Simulation summary

* amorphous SiO₂ with 4.1×10¹⁴ OH/cm², reaction O-SiH(NMe2)2* → O-SiH2(NMe2)* + MeN=CH2 (β-hydride elimination; following O-H* + SiH(NMe2)3 → O-SiH(NMe2)2* + HNMe2; the grafted Si is bonded to one O of the surface), 1.45 nm² surface cell: r2SCAN+rVV10 (remark: not checked against measurements; one patch of a glass that a learned potential made) forward activation energy 3.07 eV, reverse barrier height with respect to the products in their adsorbed state 1.49 eV
* a-Si₃N₄ surface bearing 4.3 NH₂ groups and 4.3 NH groups per nm², reaction [C2H3O2]* + Hf(NMe2)4 → NMe2* + [C2H3O2]Hf(NMe2)3 (Hf(NMe2)4 = tetrakis(dimethylamido)hafnium) at a full inhibitor layer of acetic acid (bound by AcOH + NH2* → C2H3O2* + NH3; 4.3 per nm²), less one molecule per cell,, 1.16 nm² supercell: HSE06-D3(BJ)//r2SCAN+rVV10 (remark: not checked against measurements; its edge-sharing tetrahedra may be unusually reactive; one patch of a glass that a learned potential made; the separated products may be too high; the slab has a lower form) ΔE, separated reactants → separated products -0.89 eV
* Gd-doped polar orthorhombic ZrO₂ (Pca2₁) with Gd on 12.5% of cation sites and charge-compensating vacancies on 3.12% of O sites, film orientation (111), biaxial strain +2%, alloy model: one Zr₂₈Gd₄O₆₂ SQS, domain state: single, tensor axes: 1 = long axis, 3 = P direction from the fluorite reference: r2SCAN (remark: not checked against measurements; the polar phase is strongly distorted; a more distorted form of the stress-free polar phase is lower; functionals disagree widely) piezoelectric coefficient e33 -0.94 C m⁻²
* isolated neutral Ca–Ba diatomic system, pair potential normalized to the Coulomb repulsion of the bare nuclei, lowest electronic state obtained: scalar-relativistic r2SCAN (remark: not checked against measurements) screening function φ(1.3 Å) 0.00510, screening function φ(1.4 Å) 0.00394, screening function φ(1.5 Å) 0.00304, screening function φ(1.6 Å) 0.00235, screening function φ(1.8 Å) 0.00137, screening function φ(2 Å) 0.000772
* amorphous In-Ga-Zn oxide (In:Ga:Zn = 2:3:1), Ga atom (bonded to 4 O; 3.59 Å from the defect) at interstitial H (charge -1; as H on metal; nearest metals Zn at 1.6 Å, Ga at 1.9 Å, Zn at 2.3 Å, Ga at 2.8 Å and Ga at 3.0 Å): LAK on r2SCAN geometries (remark: such values missed their lab check; a learned potential made the glass; usually not the lowest form at this charge) ⁷¹Ga QCC (C_Q) 19.5 MHz
* polar o-phase (Pca21) HfO₂ (010) film with 6 layers of metal ions and vacuum on both sides, polar axis along c, under -1.5% biaxial strain, clean surfaces: r2SCAN on r2SCAN+rVV10 geometries (remark: not checked against measurements) γ_surf (mean of both faces, relative to the equally strained crystal) 2.1 J/m², E_rel (ref. bulk m-phase, P21/c, at zero strain) 656.8 meV per cation, E_rel of the parent bulk at equal strain (ref. unstrained bulk m-phase, P21/c) 89.7 meV per cation, absolute electrostatic potential energy difference between the vacuum regions on either side of the slab 0.00 eV
* Yb-doped polar orthorhombic ZrO₂ (Pca2₁) with Yb on 12.5% of cation sites and charge-compensating vacancies on 3.12% of O sites, stress-free, single Zr₂₈Yb₄O₆₂ special quasirandom structure, collective polarization reversal through the nonpolar tetragonal intermediate: r2SCAN+rVV10 (remark: not checked against measurements) energy offset of the reversed-polarization state from the starting state, without dopant migration 0.4 meV per formula unit, ferroelectric polarization P_s along c, half of the total reversal 2P_s 36.0 μC cm⁻²
* H* on clean TaC(100), adsorbate density 0.78 nm^-2: rev-vdW-DF2 (remark: the same calculation in r2SCAN+rVV10 missed its lab check) adsorption energy (negative if bound) -2.47 eV, adsorption energy using one-half the total energy of free H₂ as the zero -0.04 eV
* clean α-Al₂O₃(0001), Cl atom (bonded to B, and to Al of the surface; one of 2 alike) of intact adsorbed BCl3, 0.73 nm⁻² coverage: r2SCAN ΔSCF on r2SCAN+rVV10 geometries (remark: not checked against measurements; at best metastable, as a reacted form is lower; a bond of the surface opens) Cl 2p3/2 binding energy shift relative to Cl bonded to B in gas-phase BCl₃ -1.27 eV, Cl 2p3/2 XPS shift due to initial-state effects, relative to B-bound Cl in BCl₃ vapor 0.01 eV, screening contribution to the Cl 2p3/2 binding energy shift with respect to Cl bound to B in gaseous BCl₃ -1.28 eV
* amorphous InGaZnO₄ cooled from the melt at 270 K/ps, O atom (neighbours Ga at 1.83 Å (which has 4 O), Zn at 1.96 Å (4 O), In at 2.13 Å (6 O)), no defects, quench #1, broadening = 1 eV, energy calibrated to expt. ZnO peak: LAK with a full core hole on r2SCAN geometries (remark: not checked against measurements; a learned potential made the glass) O K-edge absorption cross section at the 1st of 2 peaks 1.17 Mb, oxygen K-edge photoabsorption cross section at peak 2 of 2 0.75 Mb
* amorphous indium gallium oxide with an atomic In:Ga ratio of 3:1, In atom (neighbours O at 2.12, 2.14, 2.15, 2.19 and 2.56 Å; H at 1.82 Å; nearest metal In at 3.13 Å; 1.82 Å from the defect) at interstitial H (charge -1; as H on metal; nearest metals In at 1.8 Å, In at 1.9 Å, Ga at 3.1 Å, In at 3.2 Å and In at 3.4 Å): r2SCAN (remark: not checked against measurements; a learned potential made the glass; usually not the lowest form at this charge; includes a lasting rearrangement of the glass; without the cell's charged background, about 0.2 eV higher per unit of positive charge; with the core hole its sign may differ) ΔE_B(In 1s, initial state) with respect to the pristine-film In average 0.06 eV, initial-state contribution to the In 1s binding energy shift, referenced to the same atom with no defect present 0.00 eV
* dissociation of adsorbed Al(C₂H₅)₂F into Al(C₂H₅)₂* and F* on Al-terminated Al₃Ti(110): optB88-vdW//rev-vdW-DF2 (remark: the same calculation in rev-vdW-DF2 missed its lab check) E_a from the adsorbed reactant 0.54 eV, transition-state energy referenced to the vapor-phase reactant -0.89 eV
* amorphous indium zinc oxide with an atomic In:Zn ratio of 1:1, Zn atom (neighbours O at 1.91, 1.93 and 2.04 Å; H at 1.70 Å; nearest metal Zn at 2.97 Å; 1.7 Å from the defect) at an O vacancy holding two H (charge +2; as one H on metal and a hydroxyl; the missing O was bonded to 3 In and 1 Zn; nearest metals Zn at 1.9 Å, In at 2.2 Å, In at 2.2 Å, In at 2.7 Å and Zn at 3.3 Å): HSE06 on r2SCAN geometries (remark: such values missed their lab check; a learned potential made the glass; the structure isn't a minimum in HSE06) ⁶⁷Zn quadrupole coupling constant (C_Q) 19.1 MHz, quadrupolar asymmetry 0.30
* gas-phase dissociative electron attachment e⁻ + InCl2(dmae) → InCl2 + dmae⁻, dmae: 2-dimethylaminoethoxo: r2SCAN-D4//ωB97X-D3(BJ) (remark: not checked against measurements) reaction threshold energy from thermochemistry at 0 K 2.07 eV
* diamond cubic Si in Fd3̄m, Br at a substitutional site (BrSi), +1 charge state, 1 × 10²⁰ defects per cm³, excluding phonon scattering by free carriers: PBEsol (partly with r2SCAN force constants) + T-matrix and Boltzmann transport (remark: the same calculation in r2SCAN missed its lab check on dopants that give free carriers; rough, as its electronic state depends on the k-points) κ_L at 200 K 73.1 W m-1 K-1, κ_L at 400 K 42.0 W m-1 K-1, κ_L at 600 K 30.3 W m-1 K-1
* NH₂ on Si-terminated TaSi₂(101̄2): rev-vdW-DF2 Bader net charge Q_ads -0.70 e, work function change upon adsorption at one adsorbate per 1.53 nm² -0.43 eV, highest adsorbate normal-mode frequency (harmonic approximation) 3451 1/cm
* the reaction MoI3* → MoI2* + I* on Mo(111): harmonic transition-state theory on RPBE//rev-vdW-DF2 log10 of the forward rate coefficient in s⁻¹ at 200 °C 8.6, log10 of the forward rate coefficient in s⁻¹ at 300 °C 9.2, log10 of the forward rate coefficient in s⁻¹ at 400 °C 9.7, log10 of the reverse rate constant in s⁻¹ at 300 °C, per site at unit coverages 8.4
* an O vacancy with 2 N in place of 2 O beside it near the interface of amorphous HfO2 on amorphous In2O3, 5.4 Å into the amorphous HfO2 from interface 1: HISS (remark: one site in one model; one charge is only metastable; a nearby site is lower; a lower state of another sort isn't counted; includes a wider rearrangement of the stack; the same calculation in HSE06 missed its lab check) E_t − E_v (+3/+2), a-In₂O₃ 3.16 eV, E_t − E_v (+2/+1), a-In₂O₃ 4.80 eV, E_t − E_v (+2/0), a-In₂O₃ 3.33 eV
* amorphous WO3 with 4.1 OH per nm² (a model of tungsten's native oxide), carrying the product of O-H* + Ru(EtCp)2 → O-Ru(EtCp)* + EtCpH, H2 adsorbed, 1.46 nm² supercell: r2SCAN+rVV10 (remark: one patch of a glass that a learned potential made) shift in the slab cell's dipole moment caused by adsorption (positive end towards vacuum counted as positive) 0.17 e Å, shift in the adsorption energy due to zero-point vibrations 0.15 eV, harmonic-limit adsorption entropy at 250 °C, 1 bar -122 J/(mol K)
* B₂Ta in P6/mmm, Co diffusion via vacancies, substituting for Ta, as a complex with a vacant Ta site: r2SCAN (remark: not checked against measurements; the ideal crystal is unstable in this method; an upper bound; activation energies built on it missed their lab check) migration barrier within the (001) plane 4.66 eV, E_m (3D), upper bound 6.85 eV, energy of the highest solute–vacancy exchange transition state above the lowest-energy solute–vacancy pair 0.84 eV
* amorphous In-Ga-Zn-O (In:Ga:Zn = 1:3:2), O atom (bonded to 1 In, 1 Ga and 1 Zn; to 1 In, 1 Ga and 2 Zn without the defect; 2.49 Å from the defect) at an O vacancy holding one H (charge -1; as H on metal; the missing O was bonded to 2 In, 1 Ga and 1 Zn; nearest metals In at 2.0 Å, In at 2.2 Å, Ga at 2.2 Å, Zn at 2.3 Å and Ga at 3.5 Å): r2SCAN (remark: not checked against measurements; a learned potential made the glass; metals trap two of the electrons, and in HSE06 such forms are almost never as stable as charge +1; without the cell's charged background, about 0.2 eV higher per unit of positive charge; with the core hole its sign may differ) ΔE_B(O 1s, initial state) with respect to the pristine-film O average -0.30 eV, initial-state contribution to the O 1s binding energy shift, referenced to the same atom with no defect present 0.23 eV
* polar o-phase (Pca21) Hf₀.₅Zr₀.₅O₂ (010) film with 6 layers of metal ions and vacuum on both sides, P_s along c, interleaved Hf and Zr atomic layers, nothing adsorbed: r2SCAN+rVV10 (remark: not checked against measurements) layer-resolved ECoN averaged over both slab faces, cation layer 1 from the surface 5.4, layer-resolved ECoN averaged over both slab faces, cation layer 2 from the surface 6.8, layer-resolved ECoN averaged over both slab faces, cation layer 3 from the surface 6.9
* S at the Σ17 (410)[001] symmetric tilt grain boundary in fcc Cu, substituting for Cu, 3.79 solute atoms per nm²: PBEsol + Landauer transport (remark: the same calculation in r2SCAN missed its lab check on pure metals' clean boundaries; may not be converged) segregation-induced change in GB specific resistance 0.474 fΩ m², specific resistance 0.602 fΩ m², average probability of electron reflection 40.7 %, Landauer–Büttiker conductance per unit area 0.6757 ×10¹⁵ S/m²
* Rh(CH₂CHCH₂)* + H* -> Rh* + CH₃CHCH₂* on rhodium(211): rev-vdW-DF2 (remark: this method missed its lab check) activation barrier from reactants adsorbed at infinite separation 0.65 eV